Calculated properties

* gaseous Hf(SH)2⁻, anion of: bis(sulfanyl)hafnium: ωB97M-V//ωB97X-D3(BJ) ground-state spin multiplicity (2S + 1) 2
* 0.25 ML O(hcp)/Ru(0001)-(2×2), C atom (bonded to 4 C) of intact adsorbed tBuCOOH, areal coverage of 0.99 per square nanometer: r²SCAN on r²SCAN+rVV10 geometries C Bader charge (ground state) 0.11 e
* polar orthorhombic (Pca21) ZrO2 with In on 6.25% of the cation sites and compensating vacancies on 1.56% of the O sites, (001) film at 0% biaxial strain, one quasi-random Zr30In2O63 cell, single domain, axis 1 the long one and 3 along the polarization as counted from fluorite: r²SCAN+rVV10 (remark: not checked against measurements) stiffness tensor element c11 360 GPa, stiffness tensor element c22 379 GPa, stiffness tensor element c33 378 GPa, stiffness tensor element c23 129 GPa, stiffness tensor element c13 113 GPa, stiffness tensor element c12 145 GPa
* amorphous Si₃N₄ film surface with NH₂ and NH site densities of 4.3 and 4.3 nm⁻², respectively, reaction Hf(NMe2)4 → HfC8H24N4* (in which the surface's N-Si bond parts; Hf(NMe2)4 = tetrakis(dimethylamido)hafnium), simulation cell cross-section 1.16 nm²: rev-vdW-DF2//r²SCAN+rVV10 (remark: r2SCAN+rVV10 missed its lab check on barriers; its edge-sharing tetrahedra may be unusually reactive; one patch of a glass that a learned potential made; the adsorbed molecule has a nearly broken bond; the slab has a lower form) ΔE‡ (from the adsorbed state) 1.28 eV
* one Ne atom on free-standing pristine monolayer 1T-HfS2: transition-state theory on RPBE-D3(0) on r²SCAN+rVV10 geometries (remark: not checked against measurements; bonds of the sheet break open; may not be converged; rough, by a factor of ten or more; no tunnelling) log₁₀ of the per-pore translocation rate in s⁻¹ from gas at 25 °C and 1 bar -66.1, log₁₀ of the per-pore translocation rate in s⁻¹ from gas at 400 °C and 1 bar -25.8
* monoclinic (P21/c) ZrO2 with Ga on 6.25% of the cation sites and Nb on 6.25% of the cation sites, stress-free, one quasi-random Zr28Ga2Nb2O64 cell: HSE06 mean static dielectric constant at fixed strain 20.3, smallest principal component of the clamped static dielectric tensor 16.8, intermediate principal static κ at fixed strain 21.2, maximum principal static dielectric constant, strain-clamped 23.0
* amorphous oxide with a metal composition of In:Ga:Zn = 2:1:1, O atom (bonded to 1 In, 1 Ga and 2 Zn at 1.89 to 2.14 Å), undefected host, quenched structure no. 7: HSE06 on r²SCAN geometries (remark: such values missed their lab check; a learned potential made the glass) ¹⁷O C_Q 3.40 MHz
* diamond-cubic Ge [Fd3̄m], substitutional Be, defects of charge -2 at 1 × 10²⁰ cm⁻³, no scattering by free electrons or holes: HSE06 (partly with r²SCAN force constants) + T-matrix and Boltzmann transport (remark: the same calculation in r2SCAN missed its lab check on dopants that give free carriers; from a small supercell, whose images affect the defect strongly) mode-averaged phonon-defect scattering rate at ν = 0.5 THz 0.016 ns⁻¹, mode-averaged phonon-defect scattering rate at ν = 1 THz 0.27 ns⁻¹, mode-averaged phonon-defect scattering rate at ν = 1.5 THz 1.6 ns⁻¹, mode-averaged phonon-defect scattering rate at ν = 2 THz 8.2 ns⁻¹, mode-averaged phonon-defect scattering rate at ν = 3 THz 40 ns⁻¹, mode-averaged phonon-defect scattering rate at ν = 4 THz 58 ns⁻¹
* amorphous InGaZnO₄ (a-InGaZnO₄), O atom (bonded to 2 In and 1 Ga; 3.66 Å from the defect) at an O vacancy (charge +2; the missing O was bonded to 1 In, 1 Ga and 1 Zn; nearest metals In at 1.7 Å, Zn at 2.1 Å, Zn at 3.0 Å, Ga at 3.1 Å and Ga at 3.4 Å): HSE06 on r²SCAN geometries (remark: such values missed their lab check; a learned potential made the glass; includes a lasting rearrangement of the glass) ¹⁷O C_Q 5.76 MHz
* amorphous WO3 with 4.1 OH per nm² (a model of tungsten's native oxide), carrying the product of Mo(CO)6 → Mo(CO)5* + CO, reaction Mo(CO)5* + H2 → Mo(CO)4(H2)* + CO, simulation cell cross-section 1.46 nm²: HSE06-D3(BJ)//r²SCAN+rVV10 (remark: not checked against measurements; one patch of a glass that a learned potential made; the ligand could probably leave far faster unaided; the precursor's own reaction is doubtful; the reference surface relaxed to a lower form; the saddle may be that of another motion) saddle-point energy relative to the isolated reactants 1.07 eV
* In-Ga-O in the amorphous phase (In:Ga at. ratio 3:1), O atom (of a hydroxyl; neighbours In at 2.12 Å (which has 5 O), In at 2.28 Å (6 O), In at 2.30 Å (6 O); H at 0.987 Å; 0.99 Å from the defect) at interstitial H (charge +1; as a hydroxyl; nearest metals In at 2.4 Å, Ga at 2.7 Å, In at 2.7 Å, In at 2.8 Å and In at 2.9 Å), broadened by 1 eV, energy scale aligned to the experimental peak of ZnO: r²SCAN with half a core hole (remark: not checked against measurements; a learned potential made the glass) O K-edge XAS peak cross-section (1st of 3 peaks) 0.75 Mb, oxygen K-edge photoabsorption cross section at peak 2 of 3 0.99 Mb, O K-edge absorption cross section at the 3rd of 3 peaks 1.05 Mb
* co-substituted antipolar Pbca-HfO₂ with V at a cation fraction of 6.25% and N at an anion fraction of 3.12%, cell and ions relaxed to zero stress, single Hf₃₀V₂O₆₂N₂ SQS cell: r²SCAN+rVV10 average effective coordination number of N 1.0, mean interatomic distance from N to its bonded neighbors 1.627 angstrom
* bare W(110), reaction C2H5O* + H2O → EtOH + OH* at a full inhibitor layer of ethanol (bound by EtOH → C2H5O* + ½ H2; 6.7 per nm²), 1.48 nm² cell: r²SCAN+rVV10 (remark: this method missed its lab check on layers' densities and losses; includes a rearrangement of the surface) ΔE‡ (from the adsorbed state) 0.00 eV
* gas-phase reaction Cu(acac)(CO) → Cu(acac) + CO, acac: acetylacetonato: a collision-limit estimate on ωB97M(2)//PBE0-D3(BJ) (remark: not checked against measurements) log10 of the upper limit to the high-pressure-limit rate constant (s⁻¹) at 200 °C -1.4, log10 of the upper limit to the high-pressure-limit rate constant (s⁻¹) at 300 °C 1.9, log10 of the upper limit to the high-pressure-limit rate constant (s⁻¹) at 400 °C 4.3
* c-Si, O–N defect pair (Oᵢ–N(Si)), ground-state structure at each charge state q: HSE06 (remark: a charge isn't stable at this strain) formation energy shift for q = -1 at EF = EV under +2% in-plane biaxial strain on (001), energetically preferred orientation -63 meV
* a shorted capacitor of wurtzite ZnO (0001) between Au(111) electrodes, 8 cation planes thick, fcc Au strained to fit the film, abrupt single-domain model: LDA on r²SCAN+rVV10 geometries (remark: the same calculation in r2SCAN+rVV10 missed its lab check; an electrode reconstructed; carriers spilled into the film in r2SCAN+rVV10, so barriers and fields reflect a pinned band edge, not the interface; includes any change in the interface's bonding) electron barrier change ΔΦn upon polarization switching (away from the electrode minus toward it) 0.46 eV